DFT results

Ir3Pb7 (space group Im-3m), no spin | r²SCAN | volume 23.9 Å³ per atom
CaFeMoO24P6Sb2 (space group R3) | r²SCAN+U | volume 13.0 Å³ per atom